| crystal | functional | result |
|---|---|---|
| F2(H3C)Si–OSiF3 molecular system | MP2 (Psi4, basis: jun-cc-pV(Q+d)Z) | silicon–oxygen bond dissociation energy (BDE) 6.870 eV; reaction energy with a CF radical -1.240 eV |
| H2FSi–OH molecular system | B3LYP-D4 (PySCF) | silicon–oxygen bond dissociation energy (BDE) 5.442 eV; ΔEr (reaction with F atom) -1.179 eV |
| H2(HO)Si–OSiF3 molecular system | CCSD(T) at the basis limit | silicon–oxygen bond dissociation energy (BDE) 6.357 eV; ΔEr (reaction with F atom) -0.569 eV |